Calculated properties

We ran r2SCAN meta-GGA on substitutional Br on the Te site (Br_{Te}) (site 2 of 2) in KTe2Zr (R3m, no. 160) (1 out of 14) (remark: doubtful: the cells may differ in a second way, such as a distortion that only some of them made, so their differences needn't come from the stated change) and found that its density of electronic states g(E) within roughly 0.4 eV on either side of the Fermi level is 0.451 states/eV per atom.
We ran DFT (PBEsol) on Ba2GaSn6 (110) (Fm-3m, no. 225) (film 14.4 angstroms in thickness) and found that its surface energy is 0.44 J/m2.
We ran r2SCAN meta-GGA on Ga2Ir2LaSr (P-3m1, no. 164) and found that its cell parameter a is 4.282 Å and its lattice constant c is 8.691 Å.
We ran HSE12s on substitutional W on the Ge site (W_{Ge}) in hexagonal GeMn3 (1 out of 6) and found that its density of electronic states g(E) within roughly 0.4 eV on either side of the Fermi level is 0.429 states/eV per atom, its spin polarisation in the vicinity of the Fermi level is -40.02 %, its total spin magnetic moment of the cell is 70.74 μB and its maximum atom-resolved spin moment is 4.144 μB.
We ran LDA (VWN) on Ge2Li2LuPt2Y (P-4m2, no. 115) (remark: doubtful: it includes the strain energy of another functional's geometry) and found that its formation energy referenced to the F-43m phases of LiLuPtGe and LiYPtGe is 0.402 meV/atom.
We ran r2SCAN meta-GGA on NPtScTi2 (I4/mcm, no. 140) and found that its cell parameter a is 5.728 Å, its lattice constant c is 8.800 Å, its D_calc is 8.046 g/cm³, its mean NN distance is 2.227 Å and its shortest interatomic distance is 2.087 Å.
When the (001) surface of Hf6CuZn5 (Immm) (6.9 Å film) is calculated with DFT (PBEsol), the surface energy is 1.92 J/m2.
We ran PET-OMAD-S (machine-learned potential) on the (0001) surface of Pt3In (P63/mmc) (11.5 Å film) and found that its surface energy is 1.34 J/m2.
We ran r2SCAN+SOC on AgCa5 (110) (P4/mmm, no. 123) (film 10.6 angstroms in thickness) (remark: doubtful: it includes the strain energy of another functional's geometry) and found that its surface energy is 0.54 J/m2.
When a neutral vanadium vacancy (Vac_{V}) in B6ScV2 (P6/mmm, no. 191) (27 atoms/cell) is calculated with MVS, the density of electronic states g(E) within roughly 0.4 eV on either side of the Fermi level is 0.223 states/eV per atom.
When neutral antisite In on the Al sublattice (In_{Al}) (site 2 of 2) in Al3In5N8 (Pm, no. 6) (32 atoms/cell) is calculated with HSE06 hybrid DFT, the average nearest-neighbor outward relaxation at the defect site is 0.199 Å and the maximum host-atom displacement is 0.207 Å.
When GeIn2Te (110) (I-42d, no. 122) (film 4.5 angstroms in thickness) is calculated with DFT (PBEsol), the E_vac − E_CBM is 3.76 eV.
When Cu4MoPt5 (110) (P4/mmm, no. 123) (film 7.8 angstroms in thickness) is calculated with r2SCAN+D3(BJ)-ATM, the surface energy is 2.39 J/m2.
We ran r2SCAN meta-GGA on Sr3Sc2O5Te (P4/mmm) and found that its cell parameter a is 4.131 Å and its lattice constant c is 11.17 Å.
When a sheet of Mn2NiO8 (P-3) (2 layers) is calculated with r2SCAN meta-GGA, the magnetic moment per atom is 0.18 μB/atom.
When Cd3PbSSeTe2 (Fmmm, no. 69) is calculated with DFT-LDA, the density of electronic states g(E) within roughly 0.4 eV on either side of the Fermi level is 0.261 states/eV per atom.